DFT results

## hexagonal GaN, point defect As$_{\mathrm{Ga}}$, direction-averaged, defect charge +2, carrier-phonon scattering not included
PBEsol (partly with r2SCAN force constants) + T-matrix and Boltzmann transport results
remark: the same calculation in r2SCAN missed its lab check on dopants that give free carriers; the defect's scattering is probably a little low
phononic thermal conductivity at 300 K with 1 × 10¹⁷ defects per cubic centimeter: 224 W/mK
lattice thermal conductivity κ$_L$ (300 K, 1e18 defects/cm³): 223 W/mK
lattice thermal conductivity κ$_l$ (300 K, 1e19 defects/cm³): 214 W/mK
lattice thermal conductivity κ$_L$ (300 K, 1e20 defects/cm³): 168 W/mK
phononic thermal conductivity at 300 K with 1 × 10²¹ defects per cubic centimetre: 96.2 W/mK